Calculated properties

Compound, Space group, Case, Theory, Result
orthorhombic VSi, "Amm2, #38", -0.5% uniaxial strain along [001], PBE, cell parameter a 3.883 Å; lattice parameter b 2.999 Å; lattice parameter c 4.528 Å; crystallographic density Dx 4.977 g/cc; avg. NN distance rNN 2.530 Å; shortest Si–X distance (X in the first shell) 2.530 Å
HfMoN2, P-3m1, -3% biaxial strain in the (0001) plane, PBE, cell parameter a 2.873 Å; lattice parameter c 5.885 Å; crystallographic density Dx 11.94 g/cc; avg. NN distance rNN 2.199 Å; shortest N–X distance (X in the first shell) 2.181 Å; distance from N to its farthest first-shell neighbor 2.254 Å